Computed values

formula  space group  case  theory  remark  result
TaC  Fm-3m  Zn_i defect  optB86b-vdW on r2SCAN geometries  not checked against measurements  solution energy (against bulk Zn) 8.14 eV
extra Mg atom in ordinary-density amorphous SiO2 built by bond switching  -  charge state q = +2, electron chemical potential at midgap, average over the cells' most stable sites  PBEsol on r2SCAN geometries  not checked against measurements; the glass is a bond-switching model  solution energy (against bulk Mg) 0.01 eV; solution energy (against a free Mg atom) -1.70 eV
an extra Ru atom in amorphous Si2N2O  -  charge 0, mean over cells' lowest sites  DD-PBE0 on r2SCAN geometries  not checked against measurements; a learned potential made the glass; the guest binds to a flaw of the glass in some cells; the glass settled further in some cells  solution energy (against a free Ru atom) -2.92 eV
CoSi2  Fm-3m  Ag_Si defect  r2SCAN  not checked against measurements  solution energy (against bulk Ag and bulk Si) 2.79 eV
Mo atom inserted into amorphous AlN  -  charge state q = +3, electron chemical potential at midgap, average over the cells' most stable sites  r2SCAN  not checked against measurements; a learned potential made the glass  solution energy (against bulk Mo) 4.43 eV; solution energy (against a free Mo atom) -1.18 eV
low-k organosilicate glass (SiCOH) with a 2:3 CH3:Si ratio (Si27C18O45H54 supercell)  -  one Ne atom, most favorable site in one cell, center to nearest glass atom 2.84 Å before insertion, shortest contact after insertion 2.85 Å for Ne–H  PBE0-D3(BJ) on r2SCAN+rVV10 geometries  not checked against measurements; the glass is a bond-switching model  solution energy (from the free gas, negative if bound) -0.09 eV
amorphous Al2O3  -  one Ar atom, at one cell's lowest site, centred 2.37 Å from the nearest atom of the undisturbed glass, closest contact Ar to Al 2.71 Å  PBE0-D3(BJ) on r2SCAN+rVV10 geometries  not checked against measurements; a learned potential made the glass  solution energy (from the free gas, negative if bound) 0.77 eV
TaN  P-6m2  W on Ta's site  RPBE on r2SCAN geometries  not checked against measurements  solution energy (against bulk W and bulk Ta) 1.62 eV